First-principles data

cubic BeGa2O4 (#227)
functional: DD-RSH-CAM with spin-orbit coupling
theoretical DD-RSH-CAM direct–fundamental gap difference Eg,dir − Eg: 0.02 eV

Ti2OsIr2Ge2 (R3m)
functional: DD-RSH-CAM with spin-orbit coupling
theoretical DD-RSH-CAM direct–fundamental gap difference Eg,dir − Eg: 0.49 eV

orthorhombic K2CdTe2 (#72)
functional: DD-RSH-CAM with spin-orbit coupling
theoretical DD-RSH-CAM direct–fundamental gap difference Eg,dir − Eg: 0.00 eV

orthorhombic Li2Ge2O5 (#37)
functional: DD-RSH-CAM with spin-orbit coupling
theoretical DD-RSH-CAM direct–fundamental gap difference Eg,dir − Eg: 0.12 eV

monoclinic Cu2HgZn5Al2Te10 (#5)
functional: DD-RSH-CAM with spin-orbit coupling
theoretical DD-RSH-CAM direct–fundamental gap difference Eg,dir − Eg: 0.00 eV

trigonal BaMg2Sb2 (#164)
functional: DD-RSH-CAM with spin-orbit coupling
theoretical DD-RSH-CAM direct–fundamental gap difference Eg,dir − Eg: 0.80 eV

tetragonal BeZn2Si3As6 (#122)
functional: DD-RSH-CAM with spin-orbit coupling
theoretical DD-RSH-CAM direct–fundamental gap difference Eg,dir − Eg: 0.00 eV

MgSiO3 ilmenite
functional: DD-RSH-CAM
theoretical DD-RSH-CAM direct–fundamental gap difference Eg,dir − Eg: 0.08 eV

orthorhombic Sc2TeSe2 (#71)
functional: DD-RSH-CAM with spin-orbit coupling
theoretical DD-RSH-CAM direct–fundamental gap difference Eg,dir − Eg: 0.83 eV

cubic Sr2HfSiO6 (#225)
functional: DD-RSH-CAM with spin-orbit coupling
theoretical DD-RSH-CAM direct–fundamental gap difference Eg,dir − Eg: 0.00 eV

orthorhombic SrIn2S4 (#70)
functional: DD-RSH-CAM with spin-orbit coupling
theoretical DD-RSH-CAM direct–fundamental gap difference Eg,dir − Eg: 0.02 eV

monoclinic K2HgCdF6 (#14)
functional: DD-RSH-CAM with spin-orbit coupling
theoretical DD-RSH-CAM direct–fundamental gap difference Eg,dir − Eg: 0.00 eV